First-principles data

Q: What does r2SCAN+rVV10 give for polar o-HfO2 with 6.25% of the cations replaced by Y and 1.56% of the O sites left vacant as compensation (stress-free, one quasi-random Hf30Y2O63 cell)?
A: The V/N_cation is 33.48 Å3 and the average polar anion displacement relative to the fluorite structure is 0.272 Å.

Task: estimate the r2SCAN+rVV10 result for tetragonal (P42/nmc) HfO2 with La on 6.25% of the cation sites and F on 3.12% of the anion sites (stress-free, one quasi-random Hf30La2O62F2 cell).
Answer: V/N_cation 33.83 Å3

Q: What does r2SCAN+rVV10 give for Gd,Ti-codoped polar orthorhombic (Pca2_1) ZrO2 with Gd on 6.25% and Ti on 3.12% of the cation sites and compensating vacancies on 1.56% of the O sites (stress-free, one quasi-random Zr29Gd2TiO63 cell, uniform polarization reversal through the tetragonal structure) (remark: 4f levels left out)?
A: The volume per cation at the transition state is 34.19 Å3 and the theoretical VBM–CBM gap (at the transition state) is 3.23 eV.

Q: What does r2SCAN+rVV10 give for polar o-HfO2 with 6.25% of the cations replaced by Al and 1.56% of the O sites left vacant as compensation ((111) film at +1% biaxial strain, one quasi-random Hf30Al2O63 cell)?
A: The V/N_cation is 33.15 Å3, the average polar anion displacement relative to the fluorite structure is 0.235 Å and the mean biaxial stress (tension positive) is 2.7 GPa.

Q: What does r2SCAN+rVV10 give for wurtzite GaN with Be on 12.5% of the cation sites and Ti on 12.5% of the cation sites (stress-free, one quasi-random Ga36Be6Ti6N48 cell)?
A: The V/N_cation is 21.92 Å3, the c/a axial ratio is 1.613 and the mean wurtzite u value is 0.3794.

Task: estimate the r2SCAN+rVV10 result for ZrO2:La,Ti (antipolar Pbca, La = 12.5% of cations, Ti = 6.25% of cations, compensating V_O = 3.12% of O sites) (stress-free, one quasi-random Zr26La4Ti2O62 cell).
Answer: V/N_cation 34.86 Å3

Q: What does r2SCAN+rVV10 give for tetragonal HfO2 in P42/nmc with La at 12.5% and Ge at 6.25% of the cation sites and O vacancies at 3.12% of the O sites for charge neutrality (stress-free, one quasi-random Hf26La4Ge2O62 cell) (remark: the tetragonal cell is distorted, and is tetragonal only on average)?
A: The V/N_cation is 34.19 Å3.

Q: What does r2SCAN+rVV10 give for antipolar orthorhombic (Pbca) HfO2 with La on 3.12% of the cation sites and Nb on 3.12% of the cation sites (stress-free, one quasi-random Hf30LaNbO64 cell)?
A: The V/N_cation is 33.18 Å3.

Q: What does r2SCAN+rVV10 give for polar orthorhombic (Pca21) ZrO2 with Mg on 3.12% of the cation sites and compensating vacancies on 1.56% of the O sites ((001) film at +3% biaxial strain, one quasi-random Zr31MgO63 cell)?
A: The V/N_cation is 35.39 Å3, the average polar anion displacement relative to the fluorite structure is 0.225 Å and the mean biaxial stress (tension positive) is 10.4 GPa.

Q: What does r2SCAN+rVV10 give for wurtzite AlN with 41.7% Er on the cation sublattice (stress-free, one quasi-random Al28Er20N48 cell)?
A: The V/N_cation is 25.90 Å3, the c/a axial ratio is 1.528 and the mean wurtzite u value is 0.3952.

Q: What does r2SCAN+rVV10 give for Be-doped wurtzite GaN with 12.5% cation substitution and compensating N vacancies on 4.17% of N sites (stress-free, one quasi-random Ga42Be6N46 cell, uniform polarization reversal through the layered hexagonal structure)?
A: The volume per cation at the transition state is 21.72 Å3, the saddle-point c/a ratio is 1.427 and the theoretical VBM–CBM gap (at the transition state) is 1.14 eV.

Q: What does r2SCAN+rVV10 give for polar orthorhombic (Pca21) HfO2 with Ta on 6.25% of the cation sites and N on 3.12% of the anion sites (stress-free, one quasi-random Hf30Ta2O62N2 cell)?
A: The V/N_cation is 33.01 Å3 and the average polar anion displacement relative to the fluorite structure is 0.283 Å.

Q: What does r2SCAN+rVV10 give for Si-doped polar orthorhombic (Pca2_1) HfO2 with Si on 6.25% of the cation sites and uncompensated vacancies on 3.12% of the O sites (stress-free, one quasi-random Hf30Si2O62 cell, uniform polarization reversal with the polar and spacer layers swapping roles)?
A: The volume per cation at the transition state is 32.70 Å3 and the theoretical VBM–CBM gap (at the transition state) is 1.88 eV.

Task: estimate the r2SCAN+rVV10 result for polar orthorhombic (Pca21) HfO2 with Sr on 3.12% of the cation sites and compensating vacancies on 1.56% of the O sites ((001) film at +1% biaxial strain, one quasi-random Hf31SrO63 cell, uniform polarization reversal with oxygen crossing the cation planes, through Pbcm).
Answer: volume per cation at the transition state 32.90 Å3 and theoretical VBM–CBM gap (at the transition state) 3.72 eV

Task: estimate the r2SCAN+rVV10 result for wz-AlN:Zn,Ti with 8.33% Zn and 8.33% Ti as percentages of all cation sites (stress-free, one quasi-random Al40Zn4Ti4N48 cell, uniform polarization reversal through the layered hexagonal structure).
Answer: volume per cation at the transition state 20.10 Å3, saddle-point c/a ratio 1.300 and theoretical VBM–CBM gap (at the transition state) 1.60 eV

Q: What does r2SCAN+rVV10 give for polar o-Hf0.5Zr0.5O2 with 3.12% of the cations replaced by Ca and 1.56% of the O sites left vacant as compensation ((111) film at +2% biaxial strain, one quasi-random Zr16Hf15CaO63 cell, uniform polarization reversal with oxygen crossing the cation planes, through Pbcm)?
A: The volume per cation at the transition state is 33.88 Å3 and the theoretical VBM–CBM gap (at the transition state) is 3.94 eV.

Task: estimate the r2SCAN+rVV10 result for wurtzite AlN with Be on 25% of the cation sites and Ti on 25% of the cation sites (stress-free, one quasi-random Al24Be12Ti12N48 cell).
Answer: V/N_cation 20.16 Å3, c/a axial ratio 1.531 and mean wurtzite u value 0.3940

Q: What does r2SCAN+rVV10 give for wurtzite Al0.75Sc0.25N with Y on 8.33% of the cation sites ((0001) film at +3% biaxial strain, one quasi-random Al32Sc12Y4N48 cell)?
A: The V/N_cation is 23.99 Å3, the c/a axial ratio is 1.432, the mean wurtzite u value is 0.4134 and the mean biaxial stress (tension positive) is 7.7 GPa.

Q: What does r2SCAN+rVV10 give for m-Hf0.5Zr0.5O2 (P21/c) (clamped to the polar phase's (101) plane at -3% biaxial strain, in its own lowest orientation, one quasi-random Hf16Zr16O64 cell) (remark: the monoclinic phase is strongly distorted)?
A: The V/N_cation is 34.58 Å3 and the mean biaxial stress (tension positive) is -3.7 GPa.

Q: What does r2SCAN+rVV10 give for wurtzite Al0.75Sc0.25N with 8.33% Ga on the cation sublattice ((0001) film at -3% biaxial strain, one quasi-random Al32Sc12Ga4N48 cell)?
A: The V/N_cation is 21.87 Å3, the c/a axial ratio is 1.652, the mean wurtzite u value is 0.3771 and the mean biaxial stress (tension positive) is -11.6 GPa.

Q: What does r2SCAN+rVV10 give for polar orthorhombic (Pca21) Hf0.5Zr0.5O2 with Ta on 3.12% of the cation sites and N on 1.56% of the anion sites (stress-free, one quasi-random Zr16Hf15TaO63N cell, uniform polarization reversal through the tetragonal structure)?
A: The volume per cation at the transition state is 33.53 Å3 and the theoretical VBM–CBM gap (at the transition state) is 4.27 eV.

Q: What does r2SCAN+rVV10 give for Ta-substituted ZrO2 in the antipolar orthorhombic Pbca structure with 12.5% dopant and 3.12% compensating vacancies, both on the cation sublattice (stress-free, one quasi-random Zr27Ta4O64 cell)?
A: The V/N_cation is 33.22 Å3.

Task: estimate the r2SCAN+rVV10 result for polar o-ZrO2 with 12.5% of the cations replaced by Y and 3.12% of the O sites left vacant as compensation ((001) film at +2% biaxial strain, one quasi-random Zr28Y4O62 cell) (remark: a more distorted form of the stress-free polar phase is lower).
Answer: V/N_cation 35.67 Å3, average polar anion displacement relative to the fluorite structure 0.234 Å and mean biaxial stress (tension positive) 7.5 GPa

Q: What does r2SCAN+rVV10 give for polar o-ZrO2 with 3.12% of the cations replaced by Ca and 1.56% of the O sites left vacant as compensation ((111) film at -3% biaxial strain, one quasi-random Zr31CaO63 cell, uniform polarization reversal with oxygen crossing the cation planes, through Pbcm)?
A: The volume per cation at the transition state is 32.40 Å3 and the theoretical VBM–CBM gap (at the transition state) is 3.66 eV.